compound; space group; method; free-carrier plasma energy [eV]
SrPt2; Fd-3m; r²SCAN, from the optical spectrum; 4.47
Bi2Zn2Rb; I4/mmm, no. 139; r²SCAN+rVV10, from the optical spectrum; 4.22